First-principles data

| formula | space group | method | remark | energy relative to the P21/c phase [meV/atom] |
|---|---|---|---|---|
| anatase hafnium oxide | I4₁/amd, #141 | revPBE | doubtful: it includes the strain energy of another functional's geometry | -25.79 |